Computed values

Crystal & Space group & Case & Functional & Workfunction [eV] \\
\hline
Re2N & P63/mmc & (10-11) surface, ending in Re over Re & DFT-r2SCAN & 5.2 \\